First-principles data

[LAK on r2SCAN geometries] amorphous InGaZnO4 of low density (5.53 g/cm³), O atom (bonded to 1 In and 2 Ga; 3.63 Å from the defect) at an O vacancy holding two H (charge 0; as two H on metals; the missing O was bonded to 2 In and 2 Zn; nearest metals In at 2.0 Å, Zn at 2.2 Å, In at 2.3 Å, Zn at 2.5 Å and Zn at 3.5 Å) (remark: such values missed their lab check; a learned potential made the glass): ¹⁷O QCC (C_Q) = 3.53 MHz